{"formula": "h-boron nitride", "case": "Cr in an interstitial position (Crᵢ)", "xc": "r2SCAN+rVV10", "remark": "a lower state may be missing", "on-site magnetic moment of Cr in the -1 charge state, integrated over the PAW sphere [μB]": 2.58}
{"formula": "aluminum antimonide (AlSb)", "case": "Cr incorporated on the Al sublattice (Cr(Al))", "xc": "r2SCAN+rVV10", "on-site magnetic moment of Cr in the -1 charge state, integrated over the PAW sphere [μB]": 3.40, "on-site magnetic moment of Cr in the -2 charge state, integrated over the PAW sphere [μB]": 3.58}